{"compound": "amorphous InGaZnO4 of low density (4.75 g/cm³)", "system": "O atom (bonded to 3 In; 3.95 Å from the defect) at an O vacancy holding two H (charge +2; as one H on metal and a hydroxyl; the missing O was bonded to 1 Ga and 2 Zn; nearest metals Ga at 1.8 Å, Zn at 2.5 Å, Zn at 2.8 Å, In at 3.1 Å and Ga at 3.7 Å)", "method": "HSE06 on r2SCAN geometries", "remark": "such values missed their lab check; a learned potential made the glass", "C_Q(¹⁷O) [MHz]": 5.12}
{"compound": "a-In-Zn-O (cation ratio In:Zn = 5:1)", "system": "O atom (bonded to 2 In and 2 Zn at 1.98 to 2.17 Å), defect-free, melt-quenched sample 1", "method": "HSE06 on r2SCAN geometries", "remark": "such values missed their lab check; a learned potential made the glass", "C_Q(¹⁷O) [MHz]": -2.49}
{"compound": "a-In-Zn-O (cation ratio In:Zn = 1:3)", "system": "O atom (of a hydroxyl; neighbours Zn at 1.97 Å (which has 4 O), Zn at 2.17 Å (5 O), Zn at 2.37 Å (5 O); H at 0.985 Å; 0.98 Å from the defect) at interstitial H (charge -1; as a hydroxyl; nearest metals Zn at 2.3 Å, Zn at 2.4 Å, Zn at 2.5 Å, Zn at 2.7 Å and Zn at 2.9 Å)", "method": "HSE06 on r2SCAN geometries", "remark": "such values missed their lab check; a learned potential made the glass; it may ionize in a larger cell; metals trap two of the electrons, and in HSE06 such forms are almost never as stable as charge +1; includes a lasting rearrangement of the glass; the sign means little, as η is near 1", "C_Q(¹⁷O) [MHz]": -5.27, "asymmetry ηQ of the quadrupole coupling tensor": 0.99}
{"compound": "amorphous In-Ga-Zn oxide (In:Ga:Zn = 5:1:3)", "system": "O atom (bonded to 3 In and 1 Ga; to 2 In and 1 Ga without the defect; 2.70 Å from the defect) at an O vacancy (charge +2; the missing O was bonded to 3 In and 1 Ga; nearest metals In at 2.3 Å, In at 2.3 Å, Ga at 2.5 Å, In at 2.6 Å and In at 3.4 Å)", "method": "LAK on r2SCAN geometries", "remark": "such values missed their lab check; a learned potential made the glass", "C_Q(¹⁷O) [MHz]": 3.03}
{"compound": "amorphous multicomponent oxide with In, Ga and Zn cations in a mole ratio of 4:2:3", "system": "O atom (bonded to 1 In, 1 Ga and 1 Zn; 3.68 Å from the defect) at an O vacancy holding two H (charge 0; as two H on metals; the missing O was bonded to 2 In and 2 Ga; nearest metals Ga at 1.7 Å, Ga at 2.2 Å, In at 2.4 Å, In at 2.4 Å and Zn at 3.6 Å)", "method": "HSE06 on r2SCAN geometries", "remark": "such values missed their lab check; a learned potential made the glass", "C_Q(¹⁷O) [MHz]": 5.79}
{"compound": "amorphous multicomponent oxide with In, Ga and Zn cations in a mole ratio of 10:1:1", "system": "O atom (bonded to 3 In and 1 Ga; 3.48 Å from the defect) at an O vacancy (charge 0; the missing O was bonded to 3 In; nearest metals In at 1.9 Å, In at 2.0 Å, In at 2.3 Å, In at 3.5 Å and In at 3.8 Å)", "method": "HSE06 on r2SCAN geometries", "remark": "such values missed their lab check; a learned potential made the glass; it may ionize in a larger cell; the sign means little, as η is near 1", "C_Q(¹⁷O) [MHz]": -1.95}
{"compound": "amorphous form of Ga2O3", "system": "O atom (bonded to 3 Ga at 1.82 to 1.91 Å) (the higher in coupling of 2 such), defect-free, melt-quenched sample 2", "method": "LAK on r2SCAN geometries", "remark": "such values missed their lab check; a learned potential made the glass", "C_Q(¹⁷O) [MHz]": 4.78}
{"compound": "amorphous multicomponent oxide with In, Ga and Zn cations in a mole ratio of 1:3:6", "system": "O atom (bonded to 1 Ga and 2 Zn; 1.76 Å from the defect) at interstitial H (charge -1; as a hydroxyl; nearest metals Zn at 2.4 Å, Zn at 2.5 Å, Zn at 2.6 Å, Ga at 2.6 Å and Zn at 3.0 Å)", "method": "LAK on r2SCAN geometries", "remark": "such values missed their lab check; a learned potential made the glass; metals trap two of the electrons, and in HSE06 such forms are almost never as stable as charge +1; includes a lasting rearrangement of the glass", "C_Q(¹⁷O) [MHz]": 4.57}
{"compound": "a-In-Zn-O (cation ratio In:Zn = 1:1)", "system": "O atom (bonded to 1 In and 3 Zn; to 2 In and 2 Zn without the defect; 3.82 Å from the defect) at interstitial H (charge -1; as a hydroxyl; nearest metals Zn at 2.5 Å, Zn at 2.6 Å, Zn at 2.7 Å, In at 2.8 Å and Zn at 3.0 Å)", "method": "r2SCAN meta-GGA", "remark": "such values missed their lab check; a learned potential made the glass; it may ionize in a larger cell; metals trap two of the electrons, and in HSE06 such forms are almost never as stable as charge +1; includes a lasting rearrangement of the glass", "C_Q(¹⁷O) [MHz]": -2.96, "asymmetry ηQ of the quadrupole coupling tensor": 0.84}
{"compound": "amorphous multicomponent oxide with In, Ga and Zn cations in a mole ratio of 4:1:1", "system": "O atom (bonded to 3 In and 1 Zn; to 2 In and 1 Zn without the defect; 3.03 Å from the defect) at an O vacancy (charge +2; the missing O was bonded to 3 In and 1 Zn; nearest metals In at 2.4 Å, In at 2.6 Å, Zn at 2.6 Å, In at 2.7 Å and In at 3.3 Å)", "method": "r2SCAN meta-GGA", "remark": "such values missed their lab check; a learned potential made the glass", "C_Q(¹⁷O) [MHz]": -1.86, "asymmetry ηQ of the quadrupole coupling tensor": 0.22}
{"compound": "amorphous In-Ga oxide (In:Ga = 1:1)", "system": "O atom (bonded to 2 In and 1 Ga; 2.90 Å from the defect) at an O vacancy holding one H (charge -1; as H on metal; the missing O was bonded to 2 In and 1 Ga; nearest metals In at 1.8 Å, In at 2.1 Å, Ga at 2.1 Å, In at 3.7 Å and Ga at 3.7 Å)", "method": "HSE06 on r2SCAN geometries", "remark": "such values missed their lab check; a learned potential made the glass; metals trap two of the electrons, and in HSE06 such forms are almost never as stable as charge +1", "C_Q(¹⁷O) [MHz]": 5.69}
{"compound": "amorphous multicomponent oxide with In, Ga and Zn cations in a mole ratio of 1:4:1", "system": "O atom (bonded to 1 In and 2 Ga at 1.86 to 2.06 Å), defect-free, melt-quenched sample 2", "method": "HSE06 on r2SCAN geometries", "remark": "such values missed their lab check; a learned potential made the glass", "C_Q(¹⁷O) [MHz]": 5.98}
{"compound": "a-In-Zn-O (cation ratio In:Zn = 1:5)", "system": "O atom (bonded to 1 In and 3 Zn; 3.15 Å from the defect) at interstitial H (charge -1; as a hydroxyl; nearest metals Zn at 2.4 Å, Zn at 2.5 Å, Zn at 2.5 Å, Zn at 2.5 Å and Zn at 2.6 Å)", "method": "HSE06 on r2SCAN geometries", "remark": "such values missed their lab check; a learned potential made the glass; it may ionize in a larger cell; metals trap two of the electrons, and in HSE06 such forms are almost never as stable as charge +1", "C_Q(¹⁷O) [MHz]": -1.92}
{"compound": "amorphous multicomponent oxide with In, Ga and Zn cations in a mole ratio of 1:1:2", "system": "O atom (bonded to 2 In and 2 Zn; 3.76 Å from the defect) at interstitial H (charge +1; as a hydroxyl; nearest metals Ga at 2.4 Å, Zn at 2.5 Å, Zn at 2.6 Å, Zn at 2.8 Å and Ga at 2.9 Å)", "method": "LAK on r2SCAN geometries", "remark": "such values missed their lab check; a learned potential made the glass", "C_Q(¹⁷O) [MHz]": -1.83}
{"compound": "amorphous In-Ga-Zn oxide (In:Ga:Zn = 5:1:6)", "system": "O atom (bonded to 3 In; 2.93 Å from the defect) at interstitial H (charge -1; as H on metal; nearest metals In at 1.9 Å, Zn at 1.9 Å, Zn at 3.0 Å, In at 3.1 Å and In at 3.3 Å)", "method": "r2SCAN meta-GGA", "remark": "such values missed their lab check; a learned potential made the glass; usually not the lowest form at this charge", "C_Q(¹⁷O) [MHz]": 2.03, "asymmetry ηQ of the quadrupole coupling tensor": 0.49}
{"compound": "amorphous multicomponent oxide with In, Ga and Zn cations in a mole ratio of 1:3:2", "system": "O atom (bonded to 2 Ga and 1 Zn; 2.57 Å from the defect) at an O vacancy holding one H (charge +1; as H on metal; the missing O was bonded to 2 In, 1 Ga and 1 Zn; nearest metals Ga at 1.7 Å, In at 2.1 Å, In at 2.6 Å, Zn at 2.6 Å and Ga at 3.7 Å)", "method": "LAK on r2SCAN geometries", "remark": "such values missed their lab check; a learned potential made the glass", "C_Q(¹⁷O) [MHz]": 4.08}
{"compound": "amorphous In-Ga-Zn oxide (In:Ga:Zn = 2:1:1)", "system": "O atom (bonded to 3 In and 1 Zn; 2.69 Å from the defect) at interstitial H (charge -1; as H on metal; nearest metals Zn at 1.7 Å, Zn at 1.7 Å, In at 2.5 Å, Ga at 3.0 Å and Zn at 3.2 Å)", "method": "HSE06 on r2SCAN geometries", "remark": "such values missed their lab check; a learned potential made the glass; usually not the lowest form at this charge", "C_Q(¹⁷O) [MHz]": 1.15}
{"compound": "a-Ga-Zn-O (cation ratio Ga:Zn = 1:1)", "system": "O atom (bonded to 1 Ga and 3 Zn at 1.89 to 2.05 Å), defect-free, melt-quenched sample 1", "method": "LAK on r2SCAN geometries", "remark": "such values missed their lab check; a learned potential made the glass", "C_Q(¹⁷O) [MHz]": 2.37}
{"compound": "amorphous multicomponent oxide with In, Ga and Zn cations in a mole ratio of 3:1:2", "system": "O atom (bonded to 3 In and 1 Zn; 2.76 Å from the defect) at interstitial H (charge -1; as H on metal; nearest metals In at 1.8 Å, In at 2.1 Å, Zn at 2.6 Å, Ga at 3.1 Å and In at 3.2 Å)", "method": "LAK on r2SCAN geometries", "remark": "such values missed their lab check; a learned potential made the glass; usually not the lowest form at this charge; the sign means little, as η is near 1", "C_Q(¹⁷O) [MHz]": -1.54}
{"compound": "amorphous multicomponent oxide with In, Ga and Zn cations in a mole ratio of 2:1:2", "system": "O atom (bonded to 1 In and 3 Zn; 3.98 Å from the defect) at interstitial H (charge -1; as H on metal; nearest metals Zn at 1.6 Å, In at 2.1 Å, Zn at 2.5 Å, Ga at 2.5 Å and Zn at 3.2 Å)", "method": "LAK on r2SCAN geometries", "remark": "such values missed their lab check; a learned potential made the glass; usually not the lowest form at this charge; includes a lasting rearrangement of the glass", "C_Q(¹⁷O) [MHz]": 1.79}
{"compound": "amorphous multicomponent oxide with In, Ga and Zn cations in a mole ratio of 1:1:4", "system": "O atom (bonded to 1 In and 2 Zn; to 1 In and 3 Zn without the defect; 2.40 Å from the defect) at an O vacancy (charge 0; the missing O was bonded to 1 In, 1 Ga and 1 Zn; nearest metals Ga at 1.4 Å, Zn at 1.5 Å, In at 2.8 Å, Ga at 3.3 Å and Zn at 3.5 Å)", "method": "LAK on r2SCAN geometries", "remark": "such values missed their lab check; a learned potential made the glass", "C_Q(¹⁷O) [MHz]": 4.37}
{"compound": "a-In-Ga-O (cation ratio In:Ga = 1:2)", "system": "O atom (bonded to 3 Ga; 3.72 Å from the defect) at an O vacancy holding two H (charge 0; as two H on metals; the missing O was bonded to 1 In and 2 Ga; nearest metals Ga at 1.9 Å, In at 2.4 Å, In at 3.1 Å, Ga at 3.3 Å and Ga at 3.4 Å)", "method": "r2SCAN meta-GGA", "remark": "such values missed their lab check; a learned potential made the glass; includes a lasting rearrangement of the glass", "C_Q(¹⁷O) [MHz]": 4.42, "asymmetry ηQ of the quadrupole coupling tensor": 0.83}
{"compound": "amorphous In2O3", "system": "O atom (bonded to 4 In at 2.10 to 2.37 Å), defect-free, quenched sample 3", "method": "r2SCAN meta-GGA", "remark": "such values missed their lab check; a learned potential made the glass", "C_Q(¹⁷O) [MHz]": -2.97, "asymmetry ηQ of the quadrupole coupling tensor": 0.73}
{"compound": "a-In-Ga-O (cation ratio In:Ga = 3:1)", "system": "O atom (bonded to 3 In; to 4 In without the defect; 3.55 Å from the defect) at interstitial H (charge -1; as a hydroxyl; nearest metals In at 2.6 Å, In at 2.7 Å, In at 2.8 Å, In at 2.9 Å and In at 3.1 Å)", "method": "LAK on r2SCAN geometries", "remark": "such values missed their lab check; a learned potential made the glass; it may ionize in a larger cell; metals trap two of the electrons, and in HSE06 such forms are almost never as stable as charge +1", "C_Q(¹⁷O) [MHz]": 4.35}
{"compound": "amorphous In-Ga-Zn oxide (In:Ga:Zn = 2:3:1)", "system": "O atom (of a hydroxyl; neighbours Ga at 1.91 Å (which has 5 O), In at 2.16 Å (6 O); H at 0.979 Å; 0.98 Å from the defect) at interstitial H (charge +1; as a hydroxyl; nearest metals Ga at 2.4 Å, Ga at 2.7 Å, In at 2.7 Å, Zn at 2.8 Å and Ga at 2.9 Å)", "method": "LAK on r2SCAN geometries", "remark": "such values missed their lab check; a learned potential made the glass; the sign means little, as η is near 1", "C_Q(¹⁷O) [MHz]": -6.06, "asymmetry ηQ of the quadrupole coupling tensor": 0.78}
{"compound": "amorphous In-Ga-Zn oxide (In:Ga:Zn = 1:2:1)", "system": "O atom (bonded to 3 Ga at 1.82 to 2.09 Å), defect-free, quenched sample 4", "method": "r2SCAN with semicore states", "remark": "such values missed their lab check; a learned potential made the glass", "C_Q(¹⁷O) [MHz]": 5.81}
{"compound": "a-In-Ga-O (cation ratio In:Ga = 1:5)", "system": "O atom (bonded to 3 Ga; 3.49 Å from the defect) at interstitial H (charge -1; as a hydroxyl; nearest metals Ga at 2.5 Å, In at 2.6 Å, Ga at 2.7 Å, Ga at 3.0 Å and Ga at 3.1 Å)", "method": "LAK on r2SCAN geometries", "remark": "such values missed their lab check; a learned potential made the glass; metals trap two of the electrons, and in HSE06 such forms are almost never as stable as charge +1", "C_Q(¹⁷O) [MHz]": -4.81}